Computed values

compound  space group  system  theory  remark  distance from Bi to its nearest atom (in the bulk, charge 0) [Å]  Löwdin charge of Bi (in the bulk, charge 0) [e]  relaxation volume (in the bulk, charge 0) [Å³]
GaAs  F-43m  Bi on As's site at the Ga core of the Lomer edge dislocation, Burgers vector 1/2⟨110⟩, line along ⟨110⟩, glide plane (001), core structure: 5/7 ring, one defect per 16.0 Å of line  r²SCAN  the crystal between the cell's cores is strongly sheared  2.64  0.20  15.7